First-principles data

formula	space group	method	theoretical band gap E_g [eV]
GeWO4	P2_13	hybrid DFT (HSE06)	4.8
Ra3Rh4Pb4	I4/mmm	DFT-PBE	0.0